rigid-ion Morse (force field) predicts that cubic Ba2O6SnTi (space group Fm-3m) (-1% biaxial strain in the (001) plane) has an average volume per atom of 13.3 A^3/atom.